Calculated properties

compound & symmetry & theory & bulk modulus [GPa] \\
\hline
Co$_8$Mn & I4/mmm, no. 139 & DFT (r2SCAN) & 195 \\
Ba$_2$Bi$_2$CuPd & P$\bar{6}$m2, no. 187 & r²SCAN+rVV10 & 49 \\
CuTi$_3$ & P4/mmm, no. 123 & DFT (r2SCAN) & 126 \\
Ge$_2$MoO$_6$ & C2/c, no. 15 & r²SCAN+U & 81 \\